Crystal	Space group	System	Method	Remark	Result
MnMo<sub>2</sub>Al<sub>3</sub>	No. 65	-	MS1	not the ground state; doubtful: it includes the strain energy of another functional's geometry	heat of formation -0.13 eV/atom
CdHfO<sub>3</sub>	No. 63	lattice fixed to that of CaHfO<sub>3</sub>	r²SCAN	-	calculated minimum vertical band gap 3.082 eV
Ga<sub>7</sub>N<sub>5</sub>As<sub>2</sub>	No. 160	-	PET-MAD-S 1.6 (machine-learned potential)	-	heat of formation -0.36 eV/atom
GaAlAsSb	No. 160	+4.5% shear, axes [11-20] and [0001]	r²SCAN	-	lowest zone-centre optic mode frequency (negative when imaginary) 41.40 cm⁻¹